{"compound": "lithium niobite (LiNbO2)", "system": "(11-20) facet, against: water", "method": "band alignment (HSE06, as a correction to r2SCAN)", "HSE06 driving force for photocatalytic H₂ evolution at pH 7 [eV]": 2.92, "VBM offset below the O₂/H₂O redox level at pH 7 (HSE06) [eV]": -1.72, "HSE06 minimum band-edge margin for overall water splitting at neutral pH [eV]": -1.72}